DFT results

DFT-r2SCAN run on Cs2LiVO4 (space group Cmc21) (remark: signs depend on the cell's orientation) finished: piezoelectric coefficient e15 = 0.00 C/m2, piezoelectric coefficient e24 = 0.08 C/m2, piezoelectric coefficient e31 = 0.00 C/m2, piezoelectric coefficient e32 = 0.06 C/m2, piezoelectric coefficient e33 = 0.10 C/m2
r²SCAN+rVV10 and r²SCAN run on YInSe3 (space group R3m) (remark: signs depend on the cell's orientation) finished: piezoelectric coefficient e15 = 0.02 C/m2, piezoelectric coefficient e22 = 0.12 C/m2, piezoelectric coefficient e31 = -0.13 C/m2, piezoelectric coefficient e33 = -0.80 C/m2
r²SCAN+rVV10 and r²SCAN run on GeTeSe (space group P1) (remark: signs depend on the cell's orientation) finished: piezoelectric coefficient e11 = -0.07 C/m2, piezoelectric coefficient e12 = -0.01 C/m2, piezoelectric coefficient e13 = -0.07 C/m2, piezoelectric coefficient e14 = 0.03 C/m2, piezoelectric coefficient e15 = -0.20 C/m2, piezoelectric coefficient e16 = 0.10 C/m2
r²SCAN+U and HSE06 run on TaMo2O8 (space group Cm) (remark: signs depend on the cell's orientation) finished: piezoelectric coefficient e31 = 0.06 C/m2, piezoelectric coefficient e32 = -0.44 C/m2, piezoelectric coefficient e33 = -0.22 C/m2, piezoelectric coefficient e35 = -0.06 C/m2
DFT-r2SCAN run on BiScO3 (bismuth scandate) (space group R3c) (remark: signs depend on the cell's orientation) finished: piezoelectric coefficient e15 = 2.83 C/m2, piezoelectric coefficient e22 = 1.69 C/m2, piezoelectric coefficient e31 = 3.26 C/m2, piezoelectric coefficient e33 = 2.94 C/m2
DFT-r2SCAN run on Pr3WO6(BO3) (space group P63) (remark: signs depend on the cell's orientation) finished: piezoelectric coefficient e14 = -0.16 C/m2, piezoelectric coefficient e15 = 0.46 C/m2, piezoelectric coefficient e31 = 0.52 C/m2, piezoelectric coefficient e33 = 0.70 C/m2
DFT-r2SCAN run on Cu3VTe3S (space group R3m) (remark: signs depend on the cell's orientation) finished: piezoelectric coefficient e15 = 0.12 C/m2, piezoelectric coefficient e22 = 0.06 C/m2, piezoelectric coefficient e31 = 0.06 C/m2, piezoelectric coefficient e33 = -0.21 C/m2
DFT-r2SCAN run on ordered CuGa0.75Al0.25Se2 (space group P1) (remark: signs depend on the cell's orientation) finished: piezoelectric coefficient e11 = 0.00 C/m2, piezoelectric coefficient e12 = 0.00 C/m2, piezoelectric coefficient e13 = 0.00 C/m2, piezoelectric coefficient e14 = 0.00 C/m2, piezoelectric coefficient e15 = 0.01 C/m2, piezoelectric coefficient e16 = -0.01 C/m2
r²SCAN+U and HSE06 run on Y3CoO6 (space group Cmc21) (remark: signs depend on the cell's orientation) finished: piezoelectric coefficient e15 = 0.43 C/m2, piezoelectric coefficient e24 = -0.09 C/m2, piezoelectric coefficient e31 = -0.20 C/m2, piezoelectric coefficient e32 = -0.44 C/m2, piezoelectric coefficient e33 = -0.03 C/m2
DFT-r2SCAN run on AlPO4 (aluminum orthophosphate) (space group C2) (remark: signs depend on the cell's orientation) finished: piezoelectric coefficient e14 = 0.00 C/m2, piezoelectric coefficient e16 = -0.03 C/m2, piezoelectric coefficient e21 = -0.01 C/m2, piezoelectric coefficient e22 = 0.06 C/m2, piezoelectric coefficient e23 = 0.02 C/m2, piezoelectric coefficient e25 = 0.02 C/m2
DFT-r2SCAN run on Ba2In2O5 (barium indate) (space group Pmm2) (remark: signs depend on the cell's orientation) finished: piezoelectric coefficient e15 = 0.32 C/m2, piezoelectric coefficient e24 = -0.52 C/m2, piezoelectric coefficient e31 = 0.24 C/m2, piezoelectric coefficient e32 = -0.71 C/m2, piezoelectric coefficient e33 = 0.33 C/m2
DFT-r2SCAN run on Te2O5 (space group P21) (remark: signs depend on the cell's orientation) finished: piezoelectric coefficient e14 = -0.11 C/m2, piezoelectric coefficient e16 = 0.02 C/m2, piezoelectric coefficient e21 = -0.15 C/m2, piezoelectric coefficient e22 = 0.40 C/m2, piezoelectric coefficient e23 = 1.08 C/m2, piezoelectric coefficient e25 = -0.25 C/m2
DFT-r2SCAN run on ZnGa2Se3S (space group P1) (remark: signs depend on the cell's orientation) finished: piezoelectric coefficient e31 = -0.01 C/m2, piezoelectric coefficient e32 = 0.00 C/m2, piezoelectric coefficient e33 = -0.02 C/m2, piezoelectric coefficient e34 = 0.02 C/m2, piezoelectric coefficient e35 = -0.01 C/m2, piezoelectric coefficient e36 = -0.09 C/m2
r²SCAN+rVV10 and r²SCAN run on Th3As4 (space group I-43d) (remark: signs depend on the cell's orientation) finished: piezoelectric coefficient e14 = -0.41 C/m2
DFT-r2SCAN run on SrZnO2 (space group P3121) (remark: signs depend on the cell's orientation) finished: piezoelectric coefficient e11 = 1.14 C/m2, piezoelectric coefficient e14 = 0.19 C/m2
DFT-r2SCAN run on Ca2ZnO3 (space group Cmc21) (remark: signs depend on the cell's orientation) finished: piezoelectric coefficient e15 = 0.08 C/m2, piezoelectric coefficient e24 = 0.12 C/m2, piezoelectric coefficient e31 = 0.21 C/m2, piezoelectric coefficient e32 = 0.36 C/m2, piezoelectric coefficient e33 = -1.68 C/m2